DFT results

| Crystal | Symmetry | Method | K0 [GPa] |
|---|---|---|---|
| trigonal Sn2HgLiP2 | P-3m1 | r2SCAN meta-GGA | 39 |
| orthorhombic Hf2O9As2 | Cmce | r2SCAN meta-GGA | 146 |
| hexagonal Hf2GeSb | P63/mmc | r2SCAN meta-GGA | 115 |
| K3Ba2TaO6 | C2/m | r2SCAN+rVV10 | 65 |
| triclinic Ti5Cu2O12 | P-1 | r2SCAN+U+rVV10 | 168 |
| Mg3Mn2Ti5N10 | P-1 | r2SCAN meta-GGA | 193 |
| hexagonal SnGa2Ni3 | P-6m2 | r2SCAN meta-GGA | 139 |
| MgGa2GeP4 | Pmn21 | r2SCAN meta-GGA | 79 |